Computed values

Within r²SCAN+rVV10 shifted to the HSE06 gap, C26H32N2O13 (C2) is found to have a refractive index at 589 nm in a direction 25° from the a axis of 1.64, a b-axis refractive index at 589 nm of 1.66 and a refractive index n for 589 nm light polarised at 52° to the c axis of 1.72.
Within r²SCAN+rVV10 shifted to the HSE06 gap, S (P2<sub>1</sub>2<sub>1</sub>2<sub>1</sub>) is found to have a RI at 589 nm (along a) of 2.64, a b-axis refractive index at 589 nm of 2.56 and a refractive index at 589 nm for light polarized along c of 2.26. When S (Fddd) is measured, the refractive index is 2.038 (native sulphur). When S (orthorhombic, Fddd) is measured, the refractive index is 2.04 (at 589 nm, anisotropic crystal).
Within r²SCAN+U shifted to the HSE06 gap, FeIrO<sub>6</sub>Sc (P-31c) is found to have a n<sub>⊥c</sub> (λ = 589 nm) of 4.09 and a refractive index at 589 nm for light polarized along c of 4.56.
Within r²SCAN+U shifted to the HSE06 gap, CeNa<sub>2</sub>O<sub>4</sub>V (P2/m) is found to have a refractive index at 589 nm nearly normal to the ab plane of 1.91, a b-axis refractive index at 589 nm of 3.10 and a refractive index at 589 nm in a direction 5° from the a axis of 3.61.
Within r²SCAN shifted to the HSE06 gap, CdMnS<sub>2</sub> (P3m1) is found to have a n<sub>⊥c</sub> (λ = 589 nm) of 2.39 and a refractive index at 589 nm for light polarized along c of 2.43.
Within r²SCAN+rVV10 shifted to the HSE06 gap, CdRb<sub>2</sub>Te<sub>6</sub>U<sub>2</sub> (C2/m) is found to have a RI at 589 nm (along a) of 1.85, a b-axis refractive index at 589 nm of 1.50 and a refractive index at 589 nm normal to the ab plane of 2.40.
Br<sub>6</sub>CdGe<sub>2</sub> (C2/m) was studied in r²SCAN+rVV10 shifted to the HSE06 gap, where its refractive index at 589 nm in a direction 31° from the a axis equals 2.37, its refractive index n for 589 nm light polarised at 45° to the c axis equals 2.46 and its b-axis refractive index at 589 nm equals 2.46.
MnPa<sub>2</sub>S<sub>6</sub>Tl<sub>2</sub> (C2/m) was studied in r²SCAN+rVV10 shifted to the HSE06 gap, where its refractive index n for 589 nm light polarised at 5° to the c axis equals 2.42, its b-axis refractive index at 589 nm equals 2.77 and its refractive index at 589 nm nearly normal to the bc plane equals 2.80.
Within r²SCAN+rVV10 shifted to the HSE06 gap, As<sub>2</sub>BaMgSr (Cmc2<sub>1</sub>) is found to have a RI at 589 nm (along a) of 3.29, a b-axis refractive index at 589 nm of 3.37 and a refractive index at 589 nm for light polarized along c of 3.33.
Within r²SCAN+rVV10 shifted to the HSE06 gap, Ba<sub>2</sub>HfS<sub>2</sub>Te<sub>2</sub> (I4/mmm) is found to have a n<sub>⊥c</sub> (λ = 589 nm) of 3.20 and a refractive index at 589 nm for light polarized along c of 3.29.
Tl4CdI6 (P4/mnc) was studied in r²SCAN+rVV10 shifted to the HSE06 gap, where its n<sub>⊥c</sub> (λ = 589 nm) equals 2.69 and its refractive index at 589 nm for light polarized along c equals 2.72.
monoclinic Ce1 Se4 Zr1 (C2/m, no. 12) was studied in r²SCAN+rVV10 shifted to the HSE06 gap, where its index of refraction for 589 nm light polarized perpendicular to the bc-plane equals 3.10, its b-axis refractive index at 589 nm equals 3.77 and its refractive index at 589 nm for light polarized along c equals 3.90.
Cs<sub>4</sub>Np<sub>3</sub>O<sub>17</sub>Si<sub>4</sub> (C2/m) was studied in r²SCAN shifted to the HSE06 gap, where its refractive index n for 589 nm light polarised at 39° to the c axis equals 1.78, its principal refractive index at 589 nm (15° from b) equals 1.81 and its refractive index at 589 nm in a direction 26° from the a axis equals 1.93.
Within r²SCAN shifted to the HSE06 gap, AgAsS<sub>2</sub> (P2<sub>1</sub>) is found to have a b-axis refractive index at 589 nm of 3.11, a refractive index n for 589 nm light polarised at 27° to the c axis of 3.19 and a refractive index at 589 nm in a direction 25° from the a axis of 3.70. Experiment gives AgAsS2 (trechmannite, R-3) a refractive index of 2.6 (single crystal, at 589 nm, in the basal plane).
LaGdCl3 (C2/m) was studied in r²SCAN+rVV10 shifted to the HSE06 gap, where its refractive index at 589 nm in a direction 30° from the a axis equals 2.02, its principal refractive index at 589 nm (22° from b) equals 2.76 and its refractive index n for 589 nm light polarised at 47° to the c axis equals 2.22.
Na2HgZrSe4 (P2/m) was studied in r²SCAN+rVV10 shifted to the HSE06 gap, where its refractive index at 589 nm nearly normal to the ab plane equals 2.93, its b-axis refractive index at 589 nm equals 4.01 and its refractive index at 589 nm in a direction 7° from the a axis equals 4.44.
Within r²SCAN shifted to the HSE06 gap, Li<sub>2</sub>S<sub>4</sub>SrTi (I-42m) is found to have a n<sub>⊥c</sub> (λ = 589 nm) of 2.41 and a refractive index at 589 nm for light polarized along c of 2.40.
Ba5SrLa2Fe4O15 (Cc) was studied in r²SCAN+U shifted to the HSE06 gap, where its refractive index at 589 nm for light polarized along c equals 2.03, its RI at 589 nm (along a) equals 2.06 and its b-axis refractive index at 589 nm equals 2.06.
BaAl2Ti2O8 (P-3) was studied in r²SCAN shifted to the HSE06 gap, where its n<sub>⊥c</sub> (λ = 589 nm) equals 1.72 and its refractive index at 589 nm for light polarized along c equals 1.75.
AgCl<sub>6</sub>LiTe (P-31c) was studied in r²SCAN+rVV10 shifted to the HSE06 gap, where its n<sub>⊥c</sub> (λ = 589 nm) equals 2.38 and its refractive index at 589 nm for light polarized along c equals 2.39.
Within r²SCAN+rVV10 shifted to the HSE06 gap, C<sub>26</sub>H<sub>30</sub>Cl<sub>2</sub>F<sub>2</sub>N<sub>4</sub>O<sub>2</sub>Pd (P-1) is found to have a refractive index at 589 nm in a direction 21° from the a axis of 1.65, a principal refractive index at 589 nm (53° from b) of 1.85 and a refractive index n for 589 nm light polarised at 22° to the c axis of 1.92.
BrCl<sub>4</sub>NaU (C2/m) was studied in r²SCAN+U shifted to the HSE06 gap, where its refractive index at 589 nm in a direction 13° from the a axis equals 1.64, its b-axis refractive index at 589 nm equals 1.68 and its refractive index n for 589 nm light polarised at 34° to the c axis equals 1.71.
Within r²SCAN+rVV10 shifted to the HSE06 gap, Ge<sub>2</sub>P<sub>3</sub>RbSi (Pmc2<sub>1</sub>) is found to have a RI at 589 nm (along a) of 3.31, a b-axis refractive index at 589 nm of 2.91 and a refractive index at 589 nm for light polarized along c of 3.24.
Within r²SCAN+rVV10 shifted to the HSE06 gap, AlBa<sub>2</sub>SbSe<sub>5</sub> (Cmc2<sub>1</sub>) is found to have a RI at 589 nm (along a) of 3.22, a b-axis refractive index at 589 nm of 2.94 and a refractive index at 589 nm for light polarized along c of 3.07.